MgI2 in P3m1, sheet, 1 layer; rVV10; heat of formation -1.3 eV/atom
Zr2VCoCu2 in C2/m; PBEsol; V/N 15 Å3/atom
ZrSr2GeO6 in Fm-3m, Sb_Ge, 1 out of 4; PET-OMat-S (machine-learned potential); substitution energy 1.6 eV
MoSr2O5 in C2/m, Rb_Sr (6-fold site), 1 out of 8; DSH; calculated electronic gap between occupied and empty levels 4.639 eV; net magnetic moment of the simulation cell (spin only) 1 Bohr magnetons; maximum local spin moment 0.768 Bohr magnetons
CrFe2Pd8 in C2/m, (001) surface, 11.6 Å film; PBEsol (remark: not the ground state); electron work function 4.6 eV
CsIBr2 in R-3m, (10-10) slab, d_slab = 7.4 Å; PBEsol; calculated energy band gap 1.8 eV
TiTa5Pt2 in P-4m2, neutral Ta vacancy (next to 2 Ti), 32-atom cell, from the pure elements; PBEsol; E_form 2.9 eV
MoWVReS8 in Cm; r2SCAN+D3(BJ); heat of formation -1.0 eV/atom
Zn3Rh2MgSi2 in P3m1, Ge_Si (site 1 of 2), 1 out of 8; PET-OMat-S (machine-learned potential); substitution energy 0.4 eV
CdBaOS in P6_3mc, (11-20) slab, d_slab = 6.3 Å; PBEsol+D3; valence band maximum below the vacuum level 4.2 eV
CdSbI in P2_1/m; HISS+SOC; calculated energy band gap 0.8 eV
Ni7Ti6 in R-3m, (10-11) slab, d_slab = 4.0 Å; PET-OMat-S (machine-learned potential); surface energy per unit area 2.3 J m-2